DFT results

crystal & system & theory & remark & adsorbed water coverage [H2O per nm²] \\
\hline
the (0001) surface of wurtzite (P63mc) GaN & with water at a chemical potential of -1.0 eV from a free molecule's energy at 0 K, lowest termination found, mean of both sides, with OH⁻ added on the polarization's positive face and H⁺ added on its negative one & r2SCAN+rVV10 & not checked against measurements & 4.3 \\
the (01-12) surface of α (corundum, R-3c) Ga2O3 & with water at a chemical potential of -1.0 eV from a free molecule's energy at 0 K, lowest termination found & r2SCAN+rVV10 & not checked against measurements & 11.3 \\
Pbca HfO$_2$ (201) & long axis a, with water at a chemical potential of -1.0 eV from a free molecule's energy at 0 K, lowest termination found & r2SCAN+rVV10 & not checked against measurements & 8.1 \\